Zr6FeZn2 in P-62m; r2SCAN meta-GGA; states at the Fermi level 1.08 per eV per atom